r2SCAN meta-GGA predicts that Sr3Cu3(PO4)4 (P21/c) has a theoretical Eg^dir of 1.44 eV. r2SCAN meta-GGA predicts that AgPd3Sb (P21/m) (remark: metallic, and in good metals electrons carry most of the heat) has a Pugh's ratio B/G of 5.89, a longitudinal speed of sound of 3.88 km/s, a shear sound velocity of 1.44 km/s, a mean sound speed of 1.64 km/s, a characteristic Debye temperature Θ of 191 K and a minimum phonon thermal conductivity of 0.58 W/(m K).